First-principles data

Task: estimate the PBEsol result for NaCu2AsSe4 [P-42m] (using the AgCu2AsSe4 cell parameters).
Answer: mean distance to the nearest neighbour 2.494 Å and mean distance from the Na site to its 6 nearest neighbours 2.793 Å